DFT results

Mo(CO)(ads) → Mo(ads) + CO(ads) on Mo(111); rev-vdW-DF2; Mo–C distance in the transition state, breaking bond: 2.43 Å; ν‡ (magnitude of the imaginary frequency, fixed slab): 87 cm^-1; Bader charge on the adsorbate in the transition state (net): -1.01 e; E_ZPE(TS) − E_ZPE(IS): -0.01 eV